## Ba₅Te₆Y (space group C2/m)
r²SCAN+rVV10 results
formation enthalpy: -1.99 eV/atom

## BeCsP (space group P4/nmm)
r²SCAN+rVV10 results
lightness (L*): 50
CIELAB a* (+ red, − green): -6
b*: -1
CIE 1976 a,b chroma: 6

## Ba₃Ho₂O₉W (space group P3̄m1)
r²SCAN results
average electron effective mass: 1.10 m0

## Bi₂Hg (space group C2/c)
r²SCAN+rVV10 results
volume: 31.2 Å3/atom